Compound & Symmetry & System & measured & Method & Remark & Result \\
\hline
IrPtCu2Al8 & #21 & - & - & PBE & - & D(E) averaged from about 0.4 eV below to about 0.4 eV above EF 0.395 states/eV per atom \\
CdHg2S3 & #8 & (100)-plane biaxial strain: -3% & - & PBEsol & - & lattice parameter a 7.357 Å; unit-cell parameter b 12.08 Å; lattice constant c 6.971 Å; D_calc 6.892 g/cc; average nearest-neighbor distance ⟨dNN⟩ 2.503 Å; smallest first-neighbour distance of sulfur 2.499 Å \\
ordered GeS0.375Se0.5Te0.125 & #6 & shear strain of +3% between the [001] and [010] directions & - & rev-vdW-DF2 & - & directionally averaged hole effective mass (harmonic mean) 0.467 m_0; strain energy per atom 0.829 meV atom⁻¹; σ_shear 0.371 GPa \\
InCu7O4 & #12 & - & - & r²SCAN & - & directionally averaged hole effective mass (harmonic mean) 1.502 m_0; VRH shear modulus G 7.71 GPa; polycrystalline Young's modulus (Hill) 22.49 GPa; ν (Hill average) 0.459; speed of sound (longitudinal, polycrystalline) 4.067 km s⁻¹ \\
wurtzite BeTe & P63mc & -0.75% uniaxial strain along [11-20] & - & GFN1-xTB (tight binding) & - & strain energy per atom 0.577 meV atom⁻¹; σ_uniaxial (tensile > 0) -1.165 GPa \\
MgO & F-43m & - & MgO (Fm-3m): band gap = 7.6 eV & B3LYP & - & computed electronic band gap 5.6 eV \\
Ti3VSi4 & Pmmm & - & - & PBE & - & D(E) averaged from about 0.2 eV below to about 0.2 eV above EF 0.647 states/eV per atom \\
ordered Na0.5Li0.5Mn2S4 & #216 & (110)-plane biaxial strain: -1% & - & PBEsol & doubtful & D(E) averaged from about 0.4 eV below to about 0.4 eV above EF 0.486 states/eV per atom; spin polarization near the Fermi level -85.25 % \\
TlGeI3 & #160 & - & - & CHGNet 0.3.0 (machine-learned potential) & - & V/N 57 Å^3/atom \\
InGaSe3 & P63/mmc & - & - & SevenNet-0 (machine-learned potential) & - & VRH shear modulus G 12.37 GPa; polycrystalline Young's modulus (Hill) 34.46 GPa; elastic stiffness c11 69.78 GPa; elastic stiffness c12 57.46 GPa; elastic stiffness c13 40.08 GPa; elastic stiffness c33 69.84 GPa \\
AlVGe2 & #160 & - & - & PBEsol & - & D(E) averaged from about 0.2 eV below to about 0.2 eV above EF 0.727 states/eV per atom; mean magnitude of the group velocity on the Fermi surface 4.377 10⁵ m/s \\
Sc3Ga2N5 & C2/m & on the lattice of Sc3Al2N5 & - & PBE & - & average nearest-neighbor distance ⟨dNN⟩ 2.140 Å; avg. NN distance at the Ga site (6 neighbors) 2.159 Å \\
Ti3PtSi4 & #6 & - & - & PBEsol & - & avg. NN distance at the Pt site (7 neighbors) 2.579 Å \\
Ni6PSn2 & #189 & - & - & MACE-MPA-0 (machine-learned potential) & without LO-TO splitting & highest Γ-point phonon frequency 414 cm⁻¹ \\
MnHfO3 & R3c & -0.75% biaxial strain in the (0001) plane & - & PBE & - & computed electronic band gap 2.1 eV \\
CaGaScN2 & R3m & - & - & PBEsol & doubtful & directionally averaged hole effective mass (harmonic mean) 1.269 m_0 \\
VPt3Se8 & #10 & - & - & r²SCAN & - & magnetic moment per atom 0.1 μB/atom \\
In4Ga3AlN8 & Pm & - & - & HSE06@PBE & - & computed Eg (direct) 1.381 eV \\
MgZn5O6 & P-4m2 & - & - & PBE & - & computed Eg (direct) 1.020 eV \\
ordered TiNiGe0.25Si0.75 & #6 & - & - & r²SCAN & - & D(E) averaged from about 0.4 eV below to about 0.4 eV above EF 0.468 states/eV per atom \\
GaAlNAs & #156 & (0001)-plane biaxial strain: -1% & - & PBE & - & lattice parameter a 3.573 Å; lattice constant c 18.11 Å; D_calc 4.620 g/cc; average nearest-neighbor distance ⟨dNN⟩ 2.098 Å; smallest first-neighbour distance of arsenic 2.348 Å; maximum first-shell bond length around arsenic 2.515 Å \\
K2ClBr & R-3m & -2% biaxial strain in the (0001) plane & - & PBE0@PBE & - & computed Eg (direct) 6.603 eV \\
KScHf2O6 & Amm2 & on the lattice of KScTi2O6 & - & r²SCAN & - & directionally averaged hole effective mass (harmonic mean) 1.580 m_0 \\
Ba3ZrTi2O9 & #25 & external pressure of 4 GPa & - & r²SCAN & doubtful & directionally averaged hole effective mass (harmonic mean) 1.312 m_0 \\